tetragonal Al2Ni3PdTi2 (P-4m2, tetragonal)
functional: PET-OMat-S (machine-learned potential)
elastic constant C44: 78.45 GPa
Poisson's ratio (Hill average): 0.365
longitudinal speed of sound in a polycrystal: 5.787 km/s
transverse speed of sound in a polycrystal: 2.667 km/s
elastic Debye temperature: 376.4 K

cubic NbIn3S4 (I-43m, cubic)
functional: GGA-PBEsol
lowest optical phonon at the zone centre (negative if imaginary): 22.30 cm⁻¹
mean electronic relative permittivity: 10.17
long-wavelength refractive index (mean over directions): 3.189
birefringence (extraordinary less ordinary index): 0.000

orthorhombic AlAg3 (Pmm2, orthorhombic)
functional: WC
remark: doubtful: the k-mesh, or the interpolation on it, may be too coarse
density of states within about 0.2 eV of the Fermi level: 0.301 states/eV per atom

monoclinic Co5Ni (P2/m, monoclinic)
functional: GGA-PBEsol
density of states within about 0.2 eV of the Fermi level: 1.081 states/eV per atom
spin polarisation near the Fermi level: -71.51 %
shear modulus (Hill average): 114.1 GPa
Young's modulus (Hill average): 295.8 GPa
largest spin moment on one atom: 1.679 μB
Poisson's ratio (Hill average): 0.296

ZrHf3C4 (Cmmm)
functional: optB88-vdW
density of states within about 0.2 eV of the Fermi level: 0.138 states/eV per atom

Ga3C (R-3m)
functional: PET-OMat-S (machine-learned potential)
remark: without LO-TO splitting
highest zone-center phonon: 361 cm⁻¹

trigonal ordered PbHg2S0.5Te2.5 (P3m1, trigonal)
functional: r2SCAN+rVV10+SOC
formation energy: -0.16 eV per atom

trigonal Au2MgBaSi2 (P-3m1, trigonal)
functional: r2SCAN meta-GGA
remark: doubtful
Drude plasma energy (along c): 3.784 eV
resistivity times mean free path, ρλ (along c): 19.46 10⁻¹⁶ Ω m²

Ga2SeS (P3m1), +1% uniaxial strain along [1-100]
functional: r2SCAN+D3(BJ)
volume: 23.1 Å³ per atom

orthorhombic CaRb2BrClI2 (Immm, orthorhombic)
functional: GGA-PBEsol
transverse speed of sound in a polycrystal: 1.425 km/s
elastic Debye temperature: 139.9 K

monoclinic ordered Mg0.5Zn0.5SiSbP (C2, monoclinic)
functional: N12
electron effective mass: 0.23 electron masses

orthorhombic Co5AlTa2 (C222, orthorhombic), +2.4% strain applied along the [100] axis
functional: GGA-PBEsol
volume: 12.3 Å³ per atom

monoclinic ordered FrTlI0.5Br1.5 (Pm, monoclinic)
functional: r2SCAN meta-GGA
electron effective mass: 0.44 electron masses

orthorhombic ordered ZrTe0.5Se0.5 (Imma, orthorhombic)
functional: r2SCAN+D3(BJ)-ATM
volume: 23.8 Å³ per atom

tetragonal Zn4BeSTe4 (I-4, tetragonal)
functional: MACE-MPA-0 (machine-learned potential)
bulk modulus: 51 GPa

tetragonal MoSrF6 (I4/m, tetragonal), -1% strain applied along the [110] axis
functional: r2SCAN meta-GGA
remark: doubtful: the cells may differ in a second way, such as a distortion that only some of them made, so their differences needn't come from the stated change; without LO-TO splitting
highest zone-center phonon: 642 cm⁻¹